Calculated properties

A Sc atom occupying a Si lattice site (Sc<sub>Si</sub>) in 4H-silicon carbide (4H polytype, charge 0, spin 1/2, on the quasi-cubic site of Si, about Cs symmetry, nucleus: Sc with 4 C at 2.10 to 2.16 Å, part of the defect, 2.16 Å from the atom with the most spin) was studied in HSE06 (remark: transition-metal guests' couplings missed their lab check), where its ⁴⁵Sc hyperfine tensor eigenvalue closest to zero equals -13.2 MHz, its ⁴⁵Sc A-tensor principal component of intermediate magnitude equals -20.8 MHz, its scandium-45 principal hyperfine parameter of greatest magnitude equals 77.3 MHz and its core-polarization contribution to the ⁴⁵Sc isotropic hyperfine coupling constant equals -16.1 MHz.